Si-terminated Mo₃Si(110) with one Si atom in the surface plane replaced by S by r²SCAN+rVV10 on rescaled rev-vdW-DF2 geometries (remark: the same calculation in rev-vdW-DF2 missed its lab check on pure metals) → substitution energy of S for Si (S referenced to gas-phase H₂S minus H₂, Si to solid Si) -0.98 eV, seg. energy (ref. like site at depth 3.2 Å, negative favors this site) -3.43 eV
one N dopant at a first-layer Pt lattice site of the Pt(111) slab, N relaxes off the site by r²SCAN+rVV10 on rescaled rev-vdW-DF2 geometries (remark: the same calculation in rev-vdW-DF2 missed its lab check on pure metals; metastable, as a structure with a displaced host atom lies lower) → ΔE_sub (N from NH₃(g) − 3/2 H₂(g), Pt to Pt(s)) 2.53 eV, seg. energy (ref. like site at depth 4.6 Å, negative favors this site) -0.81 eV
N_Al in NiAl(110) (top surface layer, Al/Ni-terminated), N relaxes off the site by RPBE on rescaled rev-vdW-DF2 geometries (remark: the same calculation in rev-vdW-DF2 missed its lab check on pure metals) → ΔE_sub (N from NH₃(g) − 3/2 H₂(g), Al to Al(s)) 3.02 eV, seg. energy (ref. like site at depth 4.2 Å, negative favors this site) -1.55 eV
single Pd-for-Si substitution in the top atomic layer of the Si-terminated (112) facet of tetragonal-phase MoSi₂ by r²SCAN+rVV10 on rescaled rev-vdW-DF2 geometries (remark: the same calculation in rev-vdW-DF2 missed its lab check on pure metals; metastable, as the impurity lies lower away from the site) → E_f(Pd_Si) with respect to solid Pd and Si 0.45 eV, seg. energy (ref. like site at depth 4.4 Å, negative favors this site) -1.99 eV
Zr in place of one Sc atom 0.2 Å below the Al/Sc-terminated Al3Sc(111) surface by BEEF-vdW on rescaled rev-vdW-DF2 geometries (remark: the same calculation in rev-vdW-DF2 missed its lab check on pure metals) → E_f(Zr_Sc) with respect to solid Zr and Sc -0.23 eV, seg. energy (ref. like site at depth 4.9 Å, negative favors this site) -0.02 eV
Si-terminated MnP-type RhSi(011) with one Si atom replaced by Pt at a depth of 4.2 Å, axes b < a < c by RPBE on rescaled rev-vdW-DF2 geometries (remark: the same calculation in rev-vdW-DF2 missed its lab check on pure metals) → E_f(Pt_Si) with respect to solid Pt and Si 2.91 eV
single C-for-Zr substitution 4.3 Å under the terminating Si plane of ZrSi₂(021), axes c < a < b, C relaxes off the site by rev-vdW-DF2 (remark: this method missed its lab check on pure metals) → energy cost of replacing one zirconium atom by carbon, relative to gaseous CH₄ less 2 H₂ and to solid zirconium 5.97 eV, seg. energy (ref. like site at depth 4.6 Å, negative favors this site) -0.42 eV
one Mg dopant at a first-layer Cu lattice site of the Cu(111) slab by r²SCAN+rVV10 on rescaled rev-vdW-DF2 geometries (remark: the same calculation in rev-vdW-DF2 missed its lab check on pure metals) → E_f(Mg_Cu) with respect to solid Mg and Cu -0.58 eV, seg. energy (ref. like site at depth 4.1 Å, negative favors this site) -0.67 eV